Simulation summary

[AM05] B2 AlIr [Pm-3m]: avg. Fermi velocity v_F = 3.986 10⁵ m/s, Drude plasma energy ħω_p averaged over directions = 4.344 eV, direction-averaged ρλ = 23.38 10⁻¹⁶ Ω m²
[GGA-PBE] L12 Cu3Pd (remark: doubtful): avg. Fermi velocity v_F = 6.290 10⁵ m/s
[rSCAN] hexagonal YSi2 (remark: doubtful): avg. Fermi velocity v_F = 7.337 10⁵ m/s
[PW91] AuAg [P3m1] (remark: doubtful): avg. Fermi velocity v_F = 12.96 10⁵ m/s